Computed values

At the PET-MAD-S 1.6 (machine-learned potential) level, Se substituting for S (3-fold site) in LaCr6S8 (R-3) (1 in 16) shows a ΔE_sub of 0.9 eV.
According to r²SCAN, the (11-20) facet of VTa2NbC4 (No. 160) (film thickness 6.2 Å) has a workfunction of 4.1 eV.